Computed values

1. cubic Al₃Sc (Pm-3m), superlattice intrinsic stacking fault on the (111) plane, R = 1/3[-1-12], strain along the fault normal ε = +3%, incl. work against the constant normal stress: r2SCAN (remark: rough) expansion normal to the fault plane -0.03 Å
2. cubic GaAs (F-43m), (111) intrinsic stacking fault, at an electron carrier density ne of 10×10^20 cm^-3: r2SCAN expansion normal to the fault plane 0.012 Å
3. hexagonal SiC (P6₃mc), triple Shockley stacking fault (3SSF) (9,3) on (0001), 6H polytype, Zhdanov notation read towards the Si face: r2SCAN expansion normal to the fault plane -0.014 Å, −eΔφ across the fault, going toward the cation face (φ = electrostatic potential) -0.239 eV
4. cubic CoAl (Pm-3m), antiphase boundary with (110) as its boundary plane, displacement vector 1/2[1-11], after lateral sliding from the ideal structure, 2% in-plane biaxial tensile strain: r2SCAN (remark: rough) expansion normal to the fault plane 0.17 Å
5. ZnS (F-43m), antiphase boundary on (110), after sliding sideways from the ideal structure, under 3% compressive strain along the plane's normal, counting the work against that constant stress: r2SCAN expansion normal to the fault plane 0.108 Å
6. intrinsic stacking fault (ISF) on (111) in random fcc Cu₀.₈₃₃Ni₀.₁₆₇, no segregation: r2SCAN (remark: rough) expansion normal to the fault plane 0.02 Å
7. cubic InAs (F-43m), CTB on (111), rotational twin, 3% compressive strain normal to the plane, including the work against the corresponding constant stress: r2SCAN expansion normal to the fault plane 0.011 Å, −eΔφ across the fault, going toward the cation face (φ = electrostatic potential) 0.017 eV
8. cubic Cu₃Pt (Pm-3m), SESF on the (111) plane, two-layer fault, R = 1/3[-1-12] per layer: r2SCAN (remark: rough) expansion normal to the fault plane -0.04 Å
9. cubic Cu₃Au (Pm-3m), antiphase boundary with (001) as its boundary plane, fault vector 1/2[110]: r2SCAN (remark: rough) expansion normal to the fault plane 0.02 Å
10. hexagonal InP (P6₃mc), four-layer ABC-stacked (cubic) inclusion on (0001), upper and lower faces combined: r2SCAN expansion normal to the fault plane -0.035 Å, −eΔφ across the fault, going toward the cation face (φ = electrostatic potential) -0.055 eV
11. cubic GaP (F-43m), antiphase boundary with (110) as its boundary plane, translated parallel to the fault from the ideal position, stretched 2% along both in-plane axes: r2SCAN expansion normal to the fault plane 0.024 Å
12. cubic C (Fd-3m), CTB on (111), biaxially stretched by 2% in the plane: r2SCAN expansion normal to the fault plane 0.032 Å
13. ZnSe (F-43m), intrinsic stacking fault on (111), with 2×10²⁰ free electrons per cm³: r2SCAN expansion normal to the fault plane 0.025 Å
14. cubic BN (F-43m), (111) intrinsic stacking fault, free-hole density of 10×10²⁰ /cm³: r2SCAN expansion normal to the fault plane 0.038 Å
15. BAs (F-43m), extrinsic stacking fault on (111): r2SCAN expansion normal to the fault plane 0.042 Å, −eΔφ across the fault, going toward the cation face (φ = electrostatic potential) -0.055 eV